r2SCAN meta-GGA predicts that the (100) face of tetragonal Nb2MnSi2 (space group P4/mbm) (t_film = 12.6 Å) (remark: not the ground state) has an average nearest-neighbor distance ⟨dNN⟩ of 2.483 angstrom, a film thickness (nucleus to nucleus) of 11.65 angstrom and a shortest nearest-neighbor distance of 2.367 angstrom.